DFT results

DFT-r2SCAN gives orthorhombic Mn₂Ru₃Al [Cmmm, No. 65] an ωp of 3.47 eV, an rms Fermi velocity ⟨v_F²⟩^(1/2) of 3.06 ×10⁵ m/s, a bulk resistivity × electron mean free path of 13.8 ×10⁻¹⁶ Ω m², a min. plasma freq. of 2.38 eV, a maximum plasma frequency of 4.37 eV and a product of resistivity and electron mean free path along the most favourable axis of 9.98 ×10⁻¹⁶ Ω m². DFT-r2SCAN gives trigonal BaCaAu₂Al₂ [P3̄m1, No. 164] an ωp of 4.38 eV, an rms Fermi velocity ⟨v_F²⟩^(1/2) of 5.24 ×10⁵ m/s, a bulk resistivity × electron mean free path of 15.4 ×10⁻¹⁶ Ω m², a min. plasma freq. of 1.45 eV, a maximum plasma frequency of 5.27 eV and a product of resistivity and electron mean free path along the most favourable axis of 10.8 ×10⁻¹⁶ Ω m². DFT-r2SCAN gives DyIr2B2 [Fddd] an ωp of 4.23 eV, an rms Fermi velocity ⟨v_F²⟩^(1/2) of 5.03 ×10⁵ m/s, a bulk resistivity × electron mean free path of 15.1 ×10⁻¹⁶ Ω m², a min. plasma freq. of 3.50 eV, a maximum plasma frequency of 5.19 eV and a product of resistivity and electron mean free path along the most favourable axis of 9.93 ×10⁻¹⁶ Ω m². DFT-r2SCAN gives Ba2GaSn2 [Amm2] an ωp of 3.77 eV, an rms Fermi velocity ⟨v_F²⟩^(1/2) of 6.74 ×10⁵ m/s, a bulk resistivity × electron mean free path of 24.7 ×10⁻¹⁶ Ω m², a min. plasma freq. of 1.90 eV, a maximum plasma frequency of 4.51 eV and a product of resistivity and electron mean free path along the most favourable axis of 16.4 ×10⁻¹⁶ Ω m². DFT-r2SCAN predicts that tetragonal La₆ScMg [P4/mmm, No. 123] has an ωp of 2.46 eV, an rms Fermi velocity ⟨v_F²⟩^(1/2) of 2.58 ×10⁵ m/s, a bulk resistivity × electron mean free path of 23.1 ×10⁻¹⁶ Ω m², a min. plasma freq. of 2.40 eV, a maximum plasma frequency of 2.58 eV and a product of resistivity and electron mean free path along the most favourable axis of 21.8 ×10⁻¹⁶ Ω m². DFT-r2SCAN predicts that orthorhombic Nb₃Ru₅ [Cmmm, No. 65] has an ωp of 4.49 eV, an rms Fermi velocity ⟨v_F²⟩^(1/2) of 4.44 ×10⁵ m/s, a bulk resistivity × electron mean free path of 11.6 ×10⁻¹⁶ Ω m², a min. plasma freq. of 4.11 eV, a maximum plasma frequency of 4.70 eV and a product of resistivity and electron mean free path along the most favourable axis of 10.4 ×10⁻¹⁶ Ω m². DFT-r2SCAN predicts that monoclinic Ag₃Au₈Al₂ [P2/m, No. 10] has an ωp of 6.43 eV, an rms Fermi velocity ⟨v_F²⟩^(1/2) of 9.72 ×10⁵ m/s, a bulk resistivity × electron mean free path of 12.6 ×10⁻¹⁶ Ω m², a min. plasma freq. of 5.69 eV, a maximum plasma frequency of 7.40 eV and a product of resistivity and electron mean free path along the most favourable axis of 9.72 ×10⁻¹⁶ Ω m². DFT-r2SCAN gives tetragonal Hf₂GaSb₃ [P4̄m2, No. 115] an ωp of 4.10 eV, an rms Fermi velocity ⟨v_F²⟩^(1/2) of 6.57 ×10⁵ m/s, a bulk resistivity × electron mean free path of 20.8 ×10⁻¹⁶ Ω m², a min. plasma freq. of 2.15 eV, a maximum plasma frequency of 4.78 eV and a product of resistivity and electron mean free path along the most favourable axis of 15.3 ×10⁻¹⁶ Ω m². r2SCAN+rVV10 predicts that rhombohedral La₇NBr₁₂ [R3̄, No. 148] has an ωp of 0.84 eV, an rms Fermi velocity ⟨v_F²⟩^(1/2) of 1.56 ×10⁵ m/s, a bulk resistivity × electron mean free path of 126 ×10⁻¹⁶ Ω m², a min. plasma freq. of 0.55 eV, a maximum plasma frequency of 1.22 eV and a product of resistivity and electron mean free path along the most favourable axis of 68.4 ×10⁻¹⁶ Ω m². DFT-r2SCAN gives cubic Dy₃Ni₆Si₂ [Im3̄m, No. 229] an ωp of 1.34 eV, an rms Fermi velocity ⟨v_F²⟩^(1/2) of 2.19 ×10⁵ m/s and a bulk resistivity × electron mean free path of 65.2 ×10⁻¹⁶ Ω m². DFT-r2SCAN predicts that monoclinic Ba₂AgIn₂ [C2/m, No. 12] has an ωp of 2.09 eV, an rms Fermi velocity ⟨v_F²⟩^(1/2) of 2.74 ×10⁵ m/s, a bulk resistivity × electron mean free path of 34.3 ×10⁻¹⁶ Ω m², a min. plasma freq. of 1.90 eV, a maximum plasma frequency of 2.31 eV and a product of resistivity and electron mean free path along the most favourable axis of 27.6 ×10⁻¹⁶ Ω m². DFT-r2SCAN predicts that rhombohedral Ca₃Au₄Sn [R3̄m, No. 166] has an ωp of 4.03 eV, an rms Fermi velocity ⟨v_F²⟩^(1/2) of 5.67 ×10⁵ m/s, a bulk resistivity × electron mean free path of 18.8 ×10⁻¹⁶ Ω m², a min. plasma freq. of 3.80 eV, a maximum plasma frequency of 4.14 eV and a product of resistivity and electron mean free path along the most favourable axis of 17.8 ×10⁻¹⁶ Ω m². DFT-r2SCAN predicts that HfNb2Cr8Al [R3m] has an ωp of 3.52 eV, an rms Fermi velocity ⟨v_F²⟩^(1/2) of 3.39 ×10⁵ m/s, a bulk resistivity × electron mean free path of 14.3 ×10⁻¹⁶ Ω m², a min. plasma freq. of 3.23 eV, a maximum plasma frequency of 3.66 eV and a product of resistivity and electron mean free path along the most favourable axis of 13.3 ×10⁻¹⁶ Ω m². DFT-r2SCAN predicts that hexagonal ErTc₂ [P6₃/mmc, No. 194] has an ωp of 4.06 eV, an rms Fermi velocity ⟨v_F²⟩^(1/2) of 3.05 ×10⁵ m/s, a bulk resistivity × electron mean free path of 11.0 ×10⁻¹⁶ Ω m², a min. plasma freq. of 3.87 eV, a maximum plasma frequency of 4.15 eV and a product of resistivity and electron mean free path along the most favourable axis of 10.8 ×10⁻¹⁶ Ω m². DFT-r2SCAN gives hexagonal SrCu₆Ga₄ [P6̄m2, No. 187] an ωp of 5.64 eV, an rms Fermi velocity ⟨v_F²⟩^(1/2) of 7.22 ×10⁵ m/s, a bulk resistivity × electron mean free path of 12.0 ×10⁻¹⁶ Ω m², a min. plasma freq. of 5.02 eV, a maximum plasma frequency of 6.71 eV and a product of resistivity and electron mean free path along the most favourable axis of 9.09 ×10⁻¹⁶ Ω m². DFT-r2SCAN predicts that trigonal Eu₂O₂S [P3̄m1, No. 164] has an ωp of 0.99 eV, an rms Fermi velocity ⟨v_F²⟩^(1/2) of 1.09 ×10⁵ m/s, a bulk resistivity × electron mean free path of 65.4 ×10⁻¹⁶ Ω m², a min. plasma freq. of 0.78 eV, a maximum plasma frequency of 1.07 eV and a product of resistivity and electron mean free path along the most favourable axis of 61.7 ×10⁻¹⁶ Ω m². r2SCAN+rVV10 predicts that tetragonal Ag₂MgAsSe₄ [I4̄, No. 82] has an ωp of 1.72 eV, an rms Fermi velocity ⟨v_F²⟩^(1/2) of 2.38 ×10⁵ m/s, a bulk resistivity × electron mean free path of 40.7 ×10⁻¹⁶ Ω m², a min. plasma freq. of 0.91 eV, a maximum plasma frequency of 2.01 eV and a product of resistivity and electron mean free path along the most favourable axis of 30.4 ×10⁻¹⁶ Ω m². DFT-r2SCAN gives NdFeSi2 [Cmcm] an ωp of 1.96 eV, an rms Fermi velocity ⟨v_F²⟩^(1/2) of 2.68 ×10⁵ m/s, a bulk resistivity × electron mean free path of 37.8 ×10⁻¹⁶ Ω m², a min. plasma freq. of 1.89 eV, a maximum plasma frequency of 2.04 eV and a product of resistivity and electron mean free path along the most favourable axis of 35.5 ×10⁻¹⁶ Ω m². DFT-r2SCAN predicts that monoclinic Hf₂Nb₃Si₄ [P2₁/c, No. 14] has an ωp of 3.12 eV, an rms Fermi velocity ⟨v_F²⟩^(1/2) of 4.38 ×10⁵ m/s, a bulk resistivity × electron mean free path of 23.4 ×10⁻¹⁶ Ω m², a min. plasma freq. of 2.88 eV, a maximum plasma frequency of 3.41 eV and a product of resistivity and electron mean free path along the most favourable axis of 20.0 ×10⁻¹⁶ Ω m². DFT-r2SCAN predicts that orthorhombic Ca₂LaSi₄ [Immm, No. 71] has an ωp of 3.36 eV, an rms Fermi velocity ⟨v_F²⟩^(1/2) of 4.94 ×10⁵ m/s, a bulk resistivity × electron mean free path of 22.9 ×10⁻¹⁶ Ω m², a min. plasma freq. of 2.67 eV, a maximum plasma frequency of 4.36 eV and a product of resistivity and electron mean free path along the most favourable axis of 14.9 ×10⁻¹⁶ Ω m². DFT-r2SCAN predicts that ZrNbZn4 [F-43m] has an ωp of 2.52 eV, an rms Fermi velocity ⟨v_F²⟩^(1/2) of 2.72 ×10⁵ m/s and a bulk resistivity × electron mean free path of 23.2 ×10⁻¹⁶ Ω m². DFT-r2SCAN gives orthorhombic La₆GeSi₂ [Immm, No. 71] an ωp of 1.44 eV, an rms Fermi velocity ⟨v_F²⟩^(1/2) of 1.58 ×10⁵ m/s, a bulk resistivity × electron mean free path of 41.3 ×10⁻¹⁶ Ω m², a min. plasma freq. of 1.19 eV, a maximum plasma frequency of 1.57 eV and a product of resistivity and electron mean free path along the most favourable axis of 35.7 ×10⁻¹⁶ Ω m². DFT-r2SCAN gives orthorhombic Sc₃AgC [Imma, No. 74] an ωp of 2.23 eV, an rms Fermi velocity ⟨v_F²⟩^(1/2) of 1.90 ×10⁵ m/s, a bulk resistivity × electron mean free path of 23.7 ×10⁻¹⁶ Ω m², a min. plasma freq. of 1.80 eV, a maximum plasma frequency of 2.63 eV and a product of resistivity and electron mean free path along the most favourable axis of 17.9 ×10⁻¹⁶ Ω m². DFT-r2SCAN predicts that rhombohedral La₁₂RhIr₆ [R3̄, No. 148] has an ωp of 1.86 eV, an rms Fermi velocity ⟨v_F²⟩^(1/2) of 2.50 ×10⁵ m/s, a bulk resistivity × electron mean free path of 37.9 ×10⁻¹⁶ Ω m², a min. plasma freq. of 1.82 eV, a maximum plasma frequency of 1.94 eV and a product of resistivity and electron mean free path along the most favourable axis of 34.5 ×10⁻¹⁶ Ω m².